crystal; theory; remark; base-10 logarithm of the limiting high-pressure rate constant k∞ in cm³ molecule⁻¹ s⁻¹ at 100 °C; base-10 logarithm of the limiting high-pressure rate constant k∞ in cm³ molecule⁻¹ s⁻¹ at 200 °C; base-10 logarithm of the limiting high-pressure rate constant k∞ in cm³ molecule⁻¹ s⁻¹ at 300 °C; base-10 logarithm of the limiting high-pressure rate constant k∞ in cm³ molecule⁻¹ s⁻¹ at 400 °C
the gas-phase protolysis Mo((CH3)3CN)2Cl2 + HI → Mo((CH3)3CN)2ClI + HCl; transition-state theory with Eckart tunneling on PW6B95-D3(BJ)//ωB97X-D3(BJ); the same calculation in ωB97M-V missed its lab check on rates; -17.7; -16.8; -16.2; -15.7